HSE06 hybrid DFT gives Mo2VC2 (R-3m) (on the lattice of Ta2VC2) a DOS near EF (about ±0.2 eV) of 0.524 states/eV per atom.